Simulation summary

With DFT-PBE, we obtain for GeSi4C5 [Cm] (+1.5% axial strain in the [010] direction) a longest Si–X distance (X = first-shell neighbor) of 1.921 Å and an avg. transverse strain ε_T of -0.224 %.